When a Ga atom (bonded to 4 O at 1.78 to 1.92 Å) in a-InGaZnO4 (cooling rate 270 K/ps) (pristine, quenched model 1) is calculated with r²SCAN with semicore states (remark: such values missed their lab check; a learned potential made the glass; the sign means little, as η is near 1), the ⁷¹Ga quadrupolar coupling constant C_Q is -19.6 MHz.